Within r²SCAN, Si: the Si(001) surface with 1 As, 2 B and 1 H added, structure b623df is found to have an E_rel (start = 0) of -4.99 eV.
HfO2: polar orthorhombic HfO2 with 1 N, 1 Y and 1 H added, and 1 Hf and 1 O removed, in charge state −1, structure 26fbb9 was studied in PBEsol, where its E_rel (start = 0) equals -0.76 eV.